Calculations on Na2Li2SeS3 (P3m1, trigonal) with PBE yield a crystal density of 2.378 g cm⁻³, an avg. NN distance rNN of 2.514 Å, a lattice constant a of 4.317 Å, a c-axis length of 10.17 Å, an average S nearest-neighbor distance of 2.230 Å and an average Se nearest-neighbor distance of 2.309 Å.
Calculations on LaYNb2O8 (P2, monoclinic) with r2SCAN yield a crystal density of 5.767 g cm⁻³, an avg. NN distance rNN of 1.982 Å, a lattice constant a of 5.197 Å, a b of 5.575 Å, a c-axis length of 5.410 Å and a cell angle beta (conventional cell) of 95.85 deg.